Calculated properties

formula	case	theory	remark	net areal density of Al atoms added per cycle at 200 °C [atoms/nm²]	net areal density of Ni atoms added per cycle at 200 °C [atoms/nm²]
thermal ALD of NiAl from bis(ethylcyclopentadienyl)nickel with subsequent Al(C2H5)3 doses, on the (100) face of NiAl terminated by Al	doses: 10 Pa for 2 s then 100 Pa for 10 s, with 5 s purges	a mean-field microkinetic model on rev-vdW-DF2 (worse than guessing on published processes)	this model missed its lab check; the model has no sink for the precursor's carbon, so any that stays limits growth; the cycles deposit an excess of the co-reactant's metal, with solid C favoured; the co-reactant alone keeps depositing its own metal	22	0.0087